- molybdenum mononitride (MoN) in P6_3/mmc, (10-10) surface plane, 12.3 Å film: r²SCAN N(E) within ~0.2 eV of EF 0.495 states/eV per atom
- WMoN2(100) surface in Imm2, 7.2 Å film: rev-vdW-DF2 N(E) within ~0.2 eV of EF 0.645 states/eV per atom
- ZrWC2 in P-6m2: WC N(E) within ~0.2 eV of EF 0.646 states/eV per atom, mean carrier speed at the Fermi energy 3.117 10⁵ m/s
- HfZr, (11-20) film, about 10 Å thick, with Mg for the outermost Hf: AM05 N(E) within ~0.2 eV of EF 1.090 states/eV per atom
- L11 NiCu(10-10) surface, 5.0 Å film: GGA-PBEsol N(E) within ~0.2 eV of EF 1.122 states/eV per atom, largest single-site spin moment (m_max) 0.636 μB
- CuAsS, (001) film, about 11 Å thick, with Bi for the outermost As: PBE+D4 N(E) within ~0.2 eV of EF 0.382 states/eV per atom
- titanium tribromide (TiBr3) in P-1: DFT-LDA N(E) within ~0.2 eV of EF 0.608 states/eV per atom, spin polarization around the Fermi energy 99.39 %, largest single-site spin moment (m_max) 1.060 μB
- tantalum phosphide (TaP) in P-6m2, (11-20) surface plane, 11.6 Å film: r²SCAN N(E) within ~0.2 eV of EF 0.353 states/eV per atom